Simulation summary

Al-terminated CsCl-type NiAl(111) with 7.8 O atoms per nm², deposited at random and annealed, mean of 2 samples, 128 Å² surface cell | PBEsol + Boltzmann transport (remark: the same calculation in r2SCAN missed its lab check on pure metals) | diffuseness 1 - p of electron scattering (share of drift momentum lost, 0 if specular): 0.905 | added resistivity times thickness per surface of a thick film: 14.16 μΩ cm nm
Si-terminated IrSi(100) surface, MnP structure type, atomically flat and clean, as-cut d_12 = 1.00 Å, second layer (Ir), 1x1 surface unit cell | PBEsol + Boltzmann transport (remark: the same calculation in r2SCAN missed its lab check on pure metals) | diffuseness 1 - p of electron scattering (share of drift momentum lost, 0 if specular): 0.196 | added resistivity times thickness per surface of a thick film (averaged over current directions): 4.23 μΩ cm nm | added resistivity times thickness per surface of a thick film (current along [010]): 0.22 μΩ cm nm | added resistivity times thickness per surface of a thick film (current along [001]): 8.29 μΩ cm nm | diffuseness 1 - p of electron scattering (share of drift momentum lost, 0 if specular) (before relaxation): 0.060 | added resistivity times thickness per surface of a thick film (if it were fully diffuse): 21.52 μΩ cm nm
one oxygen atom per cell adsorbed on MnP-type PdSi(010), in-plane cell area 137 Å² | PBEsol + Boltzmann transport (remark: the same calculation in r2SCAN missed its lab check on pure metals) | diffuseness 1 - p of electron scattering (share of drift momentum lost, 0 if specular): 0.712 | added resistivity times thickness per surface of a thick film (averaged over current directions): 16.65 μΩ cm nm | added resistivity times thickness per surface of a thick film (current along [100]): 13.16 μΩ cm nm | added resistivity times thickness per surface of a thick film (current along [001]): 20.12 μΩ cm nm | diffuse-scattering cross-section per defect: 37.6 Å² | rise in resistivity times thickness over the clean surface's, scaled to one defect per nm²: 8.78 μΩ cm nm
fcc Cu(111) dosed at random with O to 7.9 atoms/nm² and then annealed, mean over 2 configurations, 89 Å² surface unit cell | r2SCAN + Boltzmann transport (remark: this method missed its lab check) | diffuseness 1 - p of electron scattering (share of drift momentum lost, 0 if specular): 0.743 | added resistivity times thickness per surface of a thick film: 8.66 μΩ cm nm
fcc Al(111) surface with one Si adatom per surface cell, in-plane cell area 111 Å² | LAK + Boltzmann transport (remark: the same calculation in r2SCAN missed its lab check) | diffuseness 1 - p of electron scattering (share of drift momentum lost, 0 if specular): 0.629 | added resistivity times thickness per surface of a thick film: 6.08 μΩ cm nm | diffuse-scattering cross-section per defect: 16.7 Å² | rise in resistivity times thickness over the clean surface's, scaled to one defect per nm²: 1.62 μΩ cm nm
P21/m AuAl(010) with 8.1 O atoms per nm², deposited at random and annealed, mean of 2 samples, 160 Å² surface cell, cell with β = 92° | PBEsol + Boltzmann transport (remark: the same calculation in r2SCAN missed its lab check on pure metals; a wider cell would probably scatter more) | diffuseness 1 - p of electron scattering (share of drift momentum lost, 0 if specular): 0.700 | added resistivity times thickness per surface of a thick film (averaged over current directions): 14.05 μΩ cm nm | added resistivity times thickness per surface of a thick film (current along [100]): 18.16 μΩ cm nm | added resistivity times thickness per surface of a thick film (current perpendicular to [100]): 9.94 μΩ cm nm
CsCl-type RhAl(110) with 4.0 Cl atoms per nm², deposited at random and annealed, mean of 2 samples, 100 Å² surface cell | LAK + Boltzmann transport (remark: the same calculation in r2SCAN missed its lab check on pure metals; a wider cell would probably scatter more) | diffuseness 1 - p of electron scattering (share of drift momentum lost, 0 if specular): 0.353 | added resistivity times thickness per surface of a thick film (averaged over current directions): 10.33 μΩ cm nm | added resistivity times thickness per surface of a thick film (current along [001]): 11.93 μΩ cm nm | added resistivity times thickness per surface of a thick film (current along [1-10]): 8.88 μΩ cm nm
fcc Rh(100) substrate with a thin melt-and-quench SiC coating, 43 atoms/nm² layer, averaged over 2 samples, 116 Å² surface cell | r2SCAN + Boltzmann transport (remark: this method missed its lab check; a learned potential made the layer) | diffuseness 1 - p of electron scattering (share of drift momentum lost, 0 if specular): 0.618 | added resistivity times thickness per surface of a thick film: 4.12 μΩ cm nm
hcp Ru(11-20) roughened by a two-layer-high mound of about one monolayer of its own atoms, in-plane cell area 80 Å² | r2SCAN + Boltzmann transport (remark: this method missed its lab check) | diffuseness 1 - p of electron scattering (share of drift momentum lost, 0 if specular): 0.808 | added resistivity times thickness per surface of a thick film (averaged over current directions): 6.22 μΩ cm nm | added resistivity times thickness per surface of a thick film (current along [0001]): 3.64 μΩ cm nm | added resistivity times thickness per surface of a thick film (current along [1-100]): 8.81 μΩ cm nm
Si-terminated fluorite CoSi2(111) roughened by a compact island of about half a monolayer of its own atoms, terminated with the top layer 0.77 Å above the next ((Co)) layer, surface cell area 147 Å² | LAK + Boltzmann transport (remark: the same calculation in r2SCAN missed its lab check on pure metals) | diffuseness 1 - p of electron scattering (share of drift momentum lost, 0 if specular): 0.753 | added resistivity times thickness per surface of a thick film: 14.35 μΩ cm nm
Ir-terminated CsCl-type IrAl(100) with a flat, clean surface, primitive surface cell | r2SCAN + Boltzmann transport (remark: this method missed its lab check on pure metals) | diffuseness 1 - p of electron scattering (share of drift momentum lost, 0 if specular): 0.006 | added resistivity times thickness per surface of a thick film: 0.33 μΩ cm nm | diffuseness 1 - p of electron scattering (share of drift momentum lost, 0 if specular) (before relaxation): 0.003 | added resistivity times thickness per surface of a thick film (if it were fully diffuse): 50.28 μΩ cm nm
(010)-oriented MnP-type NiSi surface with extra NiSi lattice sites filled at random to a coverage of 0.5 monolayer, mean over 2 configurations, 114 Å² surface unit cell | PBEsol + Boltzmann transport (remark: the same calculation in r2SCAN missed its lab check on pure metals) | diffuseness 1 - p of electron scattering (share of drift momentum lost, 0 if specular): 0.850 | added resistivity times thickness per surface of a thick film (averaged over current directions): 18.48 μΩ cm nm | added resistivity times thickness per surface of a thick film (current along [100]): 14.65 μΩ cm nm | added resistivity times thickness per surface of a thick film (current along [001]): 22.31 μΩ cm nm
aluminum-terminated (100) face of theta-phase CuAl2 after adsorption of one oxygen atom per cell, terminated with the top layer 1.09 Å above the next ((Al)) layer, surface cell area 115 Å² | r2SCAN + Boltzmann transport (remark: this method missed its lab check on pure metals; the bare face reconstructs in this cell; includes a change of the whole surface's reconstruction) | diffuseness 1 - p of electron scattering (share of drift momentum lost, 0 if specular): 0.637 | added resistivity times thickness per surface of a thick film (averaged over current directions): 9.29 μΩ cm nm | added resistivity times thickness per surface of a thick film (current along [001]): 7.79 μΩ cm nm | added resistivity times thickness per surface of a thick film (current along [010]): 10.78 μΩ cm nm | diffuse-scattering cross-section per defect: 19.4 Å² | rise in resistivity times thickness over the clean surface's, scaled to one defect per nm²: 2.83 μΩ cm nm
IrAl(110) surface, CsCl prototype, beneath a thin SiC film quenched from the melt, 43 atoms/nm² layer, averaged over 2 samples, 101 Å² surface cell | r2SCAN + Boltzmann transport (remark: this method missed its lab check on pure metals; a learned potential made the layer; a wider cell would probably scatter more) | diffuseness 1 - p of electron scattering (share of drift momentum lost, 0 if specular): 0.367 | added resistivity times thickness per surface of a thick film (averaged over current directions): 15.95 μΩ cm nm | added resistivity times thickness per surface of a thick film (current along [001]): 9.47 μΩ cm nm | added resistivity times thickness per surface of a thick film (current along [1-10]): 22.22 μΩ cm nm
Pmmn Cu3Al(100) with a flat, clean surface, primitive surface cell, with the a axis shorter than b | LAK + Boltzmann transport (remark: the same calculation in r2SCAN missed its lab check on pure metals) | diffuseness 1 - p of electron scattering (share of drift momentum lost, 0 if specular): 0.107 | added resistivity times thickness per surface of a thick film (averaged over current directions): 1.88 μΩ cm nm | added resistivity times thickness per surface of a thick film (current along [001]): 1.48 μΩ cm nm | added resistivity times thickness per surface of a thick film (current along [010]): 2.29 μΩ cm nm | diffuseness 1 - p of electron scattering (share of drift momentum lost, 0 if specular) (before relaxation): 0.106 | added resistivity times thickness per surface of a thick film (if it were fully diffuse): 17.66 μΩ cm nm
Al2O3-capped bcc Mo(111), thin cap generated by melt-quench, 48 atoms/nm² layer, averaged over 2 samples, 155 Å² surface cell | LAK + Boltzmann transport (remark: the same calculation in r2SCAN missed its lab check; a learned potential made the layer) | diffuseness 1 - p of electron scattering (share of drift momentum lost, 0 if specular): 0.922 | added resistivity times thickness per surface of a thick film: 10.96 μΩ cm nm